First-principles data

Compound, System, Functional, Mo–F bond length [angstrom], Mo–O_oxo distance [angstrom], r(Mo–O_water) [angstrom]
[MoO3F(H2O)]⁻(aq), "distorted trigonal bipyramidal, singlet", B3LYP-D4/C-PCM with no outer waters, 1.927, 1.735, 2.574